First-principles data

Within r2SCAN, F-site S in monoclinic RbCl2F (Cm) (1 in 9) is found to have a M_tot per cell of 1 μ_B and a largest on-site spin moment of 0.396 μ_B. Zr-site Ta in trigonal PtSnZrS6 (P3m1) (1 in 4) was studied in LDA (remark: doubtful), where its M_tot per cell equals 0.002 μ_B and its largest on-site spin moment equals 0.001 μ_B. Within PBEsol+SOC, vanadium-site Ti in monoclinic V2CaO6 (C2/m) (1 in 6) is found to have a M_tot per cell of 0.999 μ_B, a largest on-site spin moment of 0.363 μ_B and a max. abs. orbital moment on a single atom of 0.002 μ_B. Sn-site Ga in tetragonal SnMgN2 (I-42d) (1 in 8) was studied in LAK (remark: doubtful: the moment doesn't fit the electron count, so bands are partly filled on this k-mesh), where its M_tot per cell equals 0.627 μ_B and its largest on-site spin moment equals 0.088 μ_B. Within MVS, vanadium-site Al in orthorhombic VMgO3 (Cmcm) (1 in 8) is found to have a M_tot per cell of 6.001 μ_B and a largest on-site spin moment of 0.956 μ_B. Y-site Ta in zircon-type VYO4 (1 in 6) was studied in PBEsol (remark: doubtful), where its M_tot per cell equals 1.185 μ_B and its largest on-site spin moment equals 0.269 μ_B. Within r2SCAN, Fe-site Mn (site 2 of 3) in monoclinic Fe3NbLi4O12 (P2) (1 in 6) (remark: not the ground state) is found to have a M_tot per cell of 19 μ_B and a largest on-site spin moment of 2.569 μ_B. Within PBEsol, Cd-site Tl in orthorhombic CdBaS2 (Pnma) (1 in 8) (remark: doubtful) is found to have a M_tot per cell of 0.333 μ_B and a largest on-site spin moment of 0.061 μ_B.